Computed values

[r²SCAN+SOC] BaMgCu2 in R-3m: average volume per atom = 24.8 Å³/atom
[vdW-DF3-opt2] HgPb2I4 in C2/m: reciprocal of the direction-averaged inverse hole effective mass = 0.653 m₀
[SevenNet-0+D3(BJ) (machine-learned potential)] dehydroxylated pyrophyllite (Al2Si4O11), +1.5% biaxial strain in the (001) plane (remark: without LO-TO splitting): highest-frequency Γ mode without LO–TO splitting = 1070 cm-1
[PET-OMat-S (machine-learned potential)] Ga1 Ru1 Ti1 in Imma: average volume per atom = 15.5 Å³/atom
[DFT (PBEsol)] Ir1 K1 S2 in P-3m1: ΘD (elastic) = 318.1 K
[r2SCAN meta-GGA] Cu4 Fe2 Ge1 S8 Si1 in Pm (remark: doubtful): reciprocal of the direction-averaged inverse hole effective mass = 1.566 m₀
[DFT (PBEsol)] GeGa2O4 in Ama2: average volume per atom = 14.6 Å³/atom
[r2SCAN meta-GGA] ScTi2N2 in Immm: electron-phonon resistivity at 300 K = 27.1 uOhm cm